Within LAK, NaBGeO4 (I-4) (remark: doubtful: it includes the strain energy of another functional's geometry) is found to have a formation energy from the elements of -2.2 eV atom⁻¹.
Within HSE, Ca2Au4AgAl3 (P-4m2) is found to have a density of states N(E) averaged over approximately E_F ± 0.4 eV of 0.352 states/eV per atom.
Within GGA-PBEsol, AgCu2Al3In (Amm2) (remark: doubtful: the cell and its end members may not have kept one structure) is found to have an energy of mixing ΔE_mix (reference states: AgCu2Al4 and AgCu2In4, both in space group I4mm) of 42.04 meV per atom.
A neutral gallium vacancy defect (VGa) (5-fold site) in Ba2Zn4Ga3Ge (C222) (periodic cell with 30 atoms) was studied in r²SCAN, where its density of states N(E) averaged over approximately E_F ± 0.4 eV equals 0.422 states/eV per atom.
Within rVV10, the (110) surface of MgNb2Ir3 (P4/mmm) (8.2 Å film) is found to have a work function φ of 4.6 eV.
a (100)-oriented ordered PbSe0.8Te0.2 surface (Immm) (t_film = 8.7 Å) was studied in GGA-PBEsol, where its surface energy per unit area equals 0.3 J m-2.
a (11-20)-oriented MgB surface (R-3m) (t_film = 6.2 Å) was studied in GGA-PBEsol, where its surface energy per unit area equals 1.7 J m-2.
C substituting for N (next to 1 Ti and 5 Zr) in Zr3TiN4 (P-1) (1 in 16) was studied in HISS, where its density of states N(E) averaged over approximately E_F ± 0.4 eV equals 0.306 states/eV per atom.